Calculated properties

With r²SCAN+U shifted to the HSE06 gap, we obtain for triclinic Co2Mn3Sn(PO4)6 in P1 a refractive index at long wavelengths of 1.81, an electronic permittivity of 3.28, a refractive index at 589 nm of 1.88, a birefringence at long wavelengths of 0.052, a birefringence at 589 nm of 0.056 and an onset of direct absorption at 1 per μm of 2.80 eV.